Computed values

[HISS] near-interface La_Si in SiO2/4H-SiC (polar faces), 3.0 Å into the amorphous SiO2 from interface 2, the C face, (000-1), of 4H-SiC against SiO2, at a site bonded to 1 C + 3 O (remark: one site in one model; shallow levels aren't counted; includes a wider rearrangement of the stack): stable charge state at the VBM of 4H-SiC = 1 e, equilibrium defect charge with EF aligned to the bottom of the conduction band of 4H-SiC = -1 e